Computed values

1. Sn4TiS4Se6 (space group P3m1), +2.25% biaxial strain in the (0001) plane: r2SCAN+D3(BJ) lowest optical phonon at the zone centre (negative if imaginary) 13.25 cm⁻¹
2. TaNi2Al (space group P4/mmm): DFT-r2SCAN lowest optical phonon at the zone centre (negative if imaginary) 142.2 cm⁻¹
3. Mg6Ga3Si2Ge (space group C2), -2.4% biaxial strain in the (001) plane: DFT-r2SCAN volume 18.8 Å³ per atom
4. TiGeSi (space group F222): SevenNet-l3i5 (machine-learned potential) volume 15.0 Å³ per atom
5. CsH2SI (space group Pmma): PET-OMat-S (machine-learned potential) (remark: doubtful: it relaxed to a cell whose proportions differ from the given one's by over 8%) formation energy -0.77 eV per atom
6. Ga2SeS (space group R3m), +1% biaxial strain in the (0001) plane: rev-vdW-DF2 volume 23.6 Å³ per atom
7. MAX-phase Zr2InN, +1.5% uniaxial strain along [0001], other dimensions held: DFT-r2SCAN (remark: without LO-TO splitting) highest zone-center phonon frequency 498 cm⁻¹
8. Cd2AlPO2 (space group Cmc2_1): MACE-MPA-0 (machine-learned potential) shear modulus (Hill average) 21.13 GPa, Young's modulus (Hill average) 58.92 GPa, highest zone-centre vibration of the computed cell 629.2 cm⁻¹, Poisson's ratio (Hill average) 0.395, longitudinal speed of sound in a polycrystal 4.912 km/s, transverse speed of sound in a polycrystal 2.051 km/s
9. Sr2Mn2OSe2F2 (space group I4/mmm): DFT-PBEsol (remark: without LO-TO splitting) highest zone-center phonon frequency 405 cm⁻¹
10. SnCl3 (space group C2/m), at 8 GPa: HSEsol (remark: doubtful: the cells may differ in a second way, such as a distortion that only some of them made, so their differences needn't come from the stated change) calculated smallest direct gap 2.615 eV
11. BaZn2Sb (space group P4mm): DFT-HSE06 density of states within about 0.2 eV of the Fermi level 0.453 states/eV per atom, mean Fermi velocity 4.611 10⁵ m/s
12. Sc4TiN4 (space group I4/m): HISS density of states within about 0.2 eV of the Fermi level 0.284 states/eV per atom
13. AuZn (space group I4_1/amd): PET-OMAD-S (machine-learned potential) formation energy -0.23 eV per atom [measured: AuZn (Pm-3m): formation enthalpy -46.1 kJ/mol, or -0.239 eV/atom (298 K)]
14. rhombohedral perovskite LaAlO3, -1.5% biaxial strain in the (0001) plane: PBEsol+D3(BJ) energy relative to the unstrained cell 7.078 meV/atom, mean in-plane stress, positive in tension -7.334 GPa
15. SrMgAg2In2 (space group P-3m1): DFT-r2SCAN volume 24.9 Å³ per atom
16. Ag2PbO2 (space group C2/c), +2.4% biaxial strain in the (010) plane: DFT-r2SCAN (remark: without LO-TO splitting) highest zone-center phonon frequency 469 cm⁻¹